First-principles data

compound & symmetry & case & functional & remark & result \\
\hline
F6 Ga1 W1 & F$\bar{4}$3m & - & r2SCAN+SOC & - & density of states within about 0.2 eV of the Fermi energy 1.303 states/eV per atom \\
Cu1 Dy2 Ga1 & P4/mmm & [001] axis strained by -2.25%, remaining dimensions unchanged & LDA+U & not the ground state & density of states within about 0.2 eV of the Fermi energy 2.810 states/eV per atom; average band velocity magnitude at E$_{F}$ 0.988 10⁵ m/s; electron spin polarization in an energy window around E$_{F}$ -80.71 %; largest local magnetic moment (spin contribution) 4.468 μB \\
Hf2 Mg1 N1 & R$\bar{3}$m & initially R$\bar{3}$m & r2SCAN meta-GGA & - & density of states within about 0.2 eV of the Fermi energy 0.508 states/eV per atom; average band velocity magnitude at E$_{F}$ 3.914 10⁵ m/s \\
Co1 Nb4 Ni1 W2 & R$\bar{3}$m & (0001) plane strained biaxially by -1% & r2SCAN meta-GGA & - & density of states within about 0.2 eV of the Fermi energy 0.857 states/eV per atom; electron spin polarization in an energy window around E$_{F}$ 1.31 %; largest local magnetic moment (spin contribution) 1.607 μB; strain energy 4.389 meV atom⁻¹; average of the two in-plane principal stresses (tension taken as positive) -3.775 GPa \\